r²SCAN+rVV10 gives the reaction C4H11O3Si* + H2 → Si(nBu)(OH)3 + H* at a full inhibitor layer of butyltrihydroxysilane (bound by Si(nBu)(OH)3 + NH2* → SiC4H11O3* + NH3; 3.4 per nm²) on amorphous Si3N4 with 4.3 NH2 and 4.3 NH per nm² (1.16 nm² cell) (remark: its edge-sharing tetrahedra may be unusually reactive; one patch of a glass that a learned potential made; the slab has a lower form) a d(H–Si) of the new bond in the product of 1.47 Å.
r²SCAN+rVV10 predicts that the reaction AlHMe2 → AlC2H6* + H* (AlHMe2 = hydridodimethylaluminium) on amorphous SiO2 with 4.1 OH per nm² (1.45 nm² cell) (remark: one patch of a glass that a learned potential made; the slab has a lower form) has a d(H–Si) of the new bond in the product of 1.47 Å.